## ScBiO₄ [Cmmm, No. 65]
r2SCAN+rVV10 results
elastic shear modulus: 79 GPa
elastic modulus (E): 206 GPa

## Pt₂Sc₃ [P3̄m1, No. 164]
r2SCAN results
elastic shear modulus: 49 GPa
elastic modulus (E): 128 GPa

## Zr5Sn4 [P63/mcm]
r2SCAN results
elastic shear modulus: 68 GPa
elastic modulus (E): 170 GPa

## Ru₂B₃ [P6₃/mmc, No. 194]
r2SCAN results
elastic shear modulus: 190 GPa
elastic modulus (E): 475 GPa

## rubidium metatitanate (Rb₂TiO₃) [Cmce, No. 64]
r2SCAN+rVV10 results
elastic shear modulus: 16 GPa
elastic modulus (E): 43 GPa

## ZnPd₆La₂ [P3̄m1, No. 164]
r2SCAN results
elastic shear modulus: 33 GPa
elastic modulus (E): 91 GPa

## GaGeO₃ [R3̄, No. 148]
r2SCAN results
elastic shear modulus: 44 GPa
elastic modulus (E): 122 GPa

## MoScB₄ [Immm, No. 71]
r2SCAN results
elastic shear modulus: 227 GPa
elastic modulus (E): 526 GPa